Calculated properties

Formula	Space group	System	experiment	Theory	Remark	Result
tetragonal GdTi₄Fe₅(100)	P4/m, No. 83	-	-	r2SCAN meta-GGA	-	specific surface energy 1.7 J/m²
monoclinic Cu₂SiO₃	C2, No. 5	-	-	r2SCAN meta-GGA	-	atomic volume 12 Å3/atom
hexagonal YCo₃B₂	P6/mmm, No. 191	-	-	r2SCAN meta-GGA	-	B_0 206 GPa
H2Si2O3	P321	-	-	diffusion Monte Carlo on cohesion (with LDA's fixed nodes, against r2SCAN)	-	cohesive energy correction ΔE_coh from diffusion quantum Monte Carlo 0.07 eV atom⁻¹
orthorhombic HgGeSb₂	Cmmm, No. 65	-	-	r2SCAN+rVV10	-	atomic volume 33 Å3/atom
orthorhombic LaYRhAl₄Si₂	Amm2, No. 38	-	-	r2SCAN meta-GGA	-	atomic volume 21 Å3/atom
trigonal CrTi₃Se₆S₂	P3̄m1, No. 164	-	-	r2SCAN+rVV10	the magnetic order is undecided	net magnetic moment μ 0.2 μ_B/atom
monoclinic Ni₃Cu₃Te	C2/m, No. 12	-	-	r2SCAN meta-GGA	-	theoretical density 8.42 g/cm3; decomposition energy ΔE_d (compound minus competing phases) 26 meV/atom; E_coh per atom 4.02 eV atom⁻¹; density of states at the Fermi level 0.66 per eV per atom
Pr3Lu3CrSbTe	P-62m	(0001) surface	-	r2SCAN meta-GGA	-	specific surface energy 1.0 J/m²
trigonal IrZn₂Sb	P3̄m1, No. 164	-	-	r2SCAN+rVV10	-	theoretical density 10.48 g/cm3; E_coh per atom 3.54 eV atom⁻¹; density of states at the Fermi level 0.257 per eV per atom
Cu15Fe3Sc16AlTiO38N	P3	-	-	r2SCAN+U	-	atomic volume 12 Å3/atom
FeB	Cmcm	double counting: fixed, bands: r2scan, kelvin: 600	FeB (Pnma): band gap 0 eV (a metal, no gap)	r2SCAN+DMFT at 600 K with a fixed double counting, paramagnetic	-	DMFT bandgap E_g in the PM phase 0.0 eV; DMFT long-time local moment along one axis in the paramagnetic state, maximum over sites 0.89 μ_B; largest equal-time local moment ⟨m_z²⟩^(1/2) from dynamical mean-field theory (DMFT) 1.88 μ_B